Crystal; Symmetry; Method; ωp [eV]; Root-mean-square Fermi velocity [×10⁵ m/s]; Product of electrical resistivity ρ and carrier mean free path λ [×10⁻¹⁶ Ω m²]; Minimum plasma energy ħω_p [eV]; max. plasma freq. [eV]; Electrical resistivity times electron mean free path (ρ·λ) for transport along the best axis [×10⁻¹⁶ Ω m²]
SnZn₁₆Sc₂; R3m, No. 160; DFT (r2SCAN); 4.20; 6.71; 20.1; 3.86; 4.81; 16.8
NbZrC₂; R-3m, No. 166; DFT (r2SCAN); 5.70; 7.03; 10.9; 5.55; 5.99; 9.91
HfNiLa₂S₅; Cmc2₁, No. 36; DFT (r2SCAN); 0.41; 1.62; 533; 0.32; 0.52; 345
Zn₂Cu₂Sr; C2/c, No. 15; DFT (r2SCAN); 4.41; 5.94; 16.0; 4.08; 4.92; 13.4
AgRh₂Ca₄; I4/mmm, No. 139; DFT (r2SCAN); 4.24; 6.01; 17.6; 3.93; 4.80; 14.1
CuLa₂Sb₄; P-4m2, No. 115; r²SCAN+rVV10; 4.62; 7.96; 20.0; 1.36; 5.57; 13.9
Al₂Au₂Cu₅; C2/m, No. 12; DFT (r2SCAN); 6.20; 8.49; 11.5; 5.15; 6.99; 9.19
Hf2Mn; Cmcm; DFT (r2SCAN); 3.36; 3.80; 17.8; 2.69; 3.81; 14.7